First-principles data

At the MACE-MPA-0 (machine-learned potential) level, ordered In0.5Al1.5O3 (R3) (under biaxial strain of -1.2% in the (0001) plane) shows a strain energy per atom of 4.100 meV per atom and an average in-plane stress (tensile positive) of -5.827 GPa.

At the r²SCAN+rVV10 level, m-HfO2 (+2.4% biaxial strain parallel to (001), zero out-of-plane strain) shows a hole eff. mass (directional harmonic avg.) of 2.296 m_0.